Calculated properties

A neutral N interstitial in Ir5RhAl6 in Cmmm (36-atom cell) was studied in MS-B86bl, where its near-Fermi-level density of states (DOS, window half-width ≈ 0.4 eV) equals 0.260 states/eV per atom.
Si2PN in #10 was studied in HSE, where its median energy of optical transitions equals 5.702 eV and its SiN–SiP mixing energy (Pnnm endmembers as reference) equals 259.9 meV per atom.
The (110) surface of Sc3VRu4 in P4/mmm (8.8 Å film) was studied in GGA-PBEsol, where its surface energy per unit area equals 2.24 J m-2.
Within r²SCAN+rVV10, Nb4NiInC2 in #187 is found to have a near-Fermi-level density of states (DOS, window half-width ≈ 0.4 eV) of 0.470 states/eV per atom.
Within GGA-PBEsol, a neutral Cu vacancy (next to 1 Au, 1 In and 6 Sn) in Au2Cu3InSn6 in R-3 (24-atom cell, from the pure elements) is found to have a defect formation enthalpy ΔHf of 0.13 eV.
Within HSE, As substituting for P in MgZnSi2P4 in I-4 (1 in 16) is found to have a substitution energy E_sub of 0.24 eV.
In4Ga2PAs5 in #1 was studied in HSE, where its calculated widest gap in the density of states around EF equals 0.655 eV and its calculated occupied-unoccupied gap equals 0.655 eV.
a La6CSb2(111) slab in #225 (11.5-Å-thick slab) was studied in MACE-MPA-0 (machine-learned potential), where its surface energy per unit area equals 0.45 J m-2.
Within r²SCAN, BaPdSiGe2 in Fmm2 is found to have a near-Fermi-level density of states (DOS, window half-width ≈ 0.4 eV) of 0.358 states/eV per atom.
Within HSE, a neutral Pt interstitial in PtBi2 (platinum dibismuthide) in #164 (27-atom cell, Bi-rich growth conditions) (remark: doubtful: it includes the strain energy of another functional's geometry) is found to have a defect formation enthalpy ΔHf of 0.30 eV.
Within GGA-PBEsol, Nb5VCr2 in #5 is found to have a longitudinal wave velocity of the polycrystalline aggregate of 5.406 km s⁻¹, a polycrystalline transverse sound velocity of 2.045 km s⁻¹ and an elastic-constant Debye temperature TD of 277.6 K.
Neutral antisite Au on the Zn sublattice in LaYAuZn in #216 (32-atom supercell) was studied in HSE, where its near-Fermi-level density of states (DOS, window half-width ≈ 0.4 eV) equals 0.623 states/eV per atom.
A Cd dopant on an Al site in Fe3GaAl in #166 (16.7% Cd doping) was studied in GGA-PBEsol, where its cell length a equals 4.980 Å, its c-axis lattice parameter equals 18.24 Å, its average nearest-neighbor distance at the 9-coordinate dopant site equals 2.708 Å and its ΔV_atom/V_atom equals 1.025 %.
Neutral antisite S on the Mg sublattice in Mg2CrCo3S8 in #166 (28-atom supercell) was studied in HSE (remark: not the ground state; doubtful: the moment doesn't fit the electron count, so bands are partly filled on this k-mesh), where its calculated widest gap in the density of states around EF equals 0.797 eV, its calculated occupied-unoccupied gap equals 0.000 eV, its total magnetization of the cell equals 6.5 μ_B and its highest spin magnetic moment among all atomic sites equals 2.984 μ_B.
Ag substituting for Nb in A15 Nb3Al in Pm-3n (1 in 24) was studied in r²SCAN, where its near-Fermi-level density of states (DOS, window half-width ≈ 0.4 eV) equals 0.975 states/eV per atom.
A neutral Cu interstitial in Au8CuGe2 in #12 (33-atom supercell) was studied in GGA-PBEsol (remark: doubtful: the cells may differ in a second way, such as a distortion that only some of them made, so their differences needn't come from the stated change), where its near-Fermi-level density of states (DOS, window half-width ≈ 0.4 eV) equals 0.311 states/eV per atom.
A neutral Se vacancy (next to 1 Cd and 3 Mg) in Mg2Cd2Se3Te in Cm (32-atom cell, from the pure elements) was studied in GGA-PBEsol, where its defect formation enthalpy ΔHf equals 3.46 eV.
Within GGA-PBEsol, NbCo3 in Pmmn is found to have a near-Fermi-level density of states (DOS, window half-width ≈ 0.2 eV) of 1.262 states/eV per atom and a highest spin magnetic moment among all atomic sites of 0.622 μ_B.
W substituting for Bi in Sc5Bi3S in P63/mcm (8.33% W) was studied in r²SCAN, where its cell length a equals 8.589 Å, its c-axis lattice parameter equals 6.315 Å, its average nearest-neighbor distance at the 13-coordinate dopant site equals 3.159 Å and its ΔV_atom/V_atom equals -0.145 %.
Within GGA-PBEsol, Ca2NbN3 in #15 is found to have a bulk elastic modulus of 125 GPa.
Within r²SCAN, a Co dopant on a Fe site in Fe3GaSi2 in #191 (16.7% Co doping) is found to have a near-Fermi-level density of states (DOS, window half-width ≈ 0.4 eV) of 0.524 states/eV per atom, a spin polarization near the Fermi level of -47.81 %, a total magnetization of the cell of 7.551 μ_B and a highest spin magnetic moment among all atomic sites of 1.792 μ_B.
Within HSE06+D3(BJ), a Re dopant on a Ta site (site 2 of 2) in 4Hb-tantalum diselenide in #194 (sublattice concentration 1/12) is found to have a near-Fermi-level density of states (DOS, window half-width ≈ 0.4 eV) of 0.352 states/eV per atom.
Within vdW-DF, BaFeCoP2 in I-4m2 is found to have a near-Fermi-level density of states (DOS, window half-width ≈ 0.4 eV) of 0.575 states/eV per atom.
Within MACE-MPA-0 (machine-learned potential), Co3Cu2Al2 in R3m (remark: without LO-TO splitting) is found to have an ω_max(Γ) of 342 1/cm.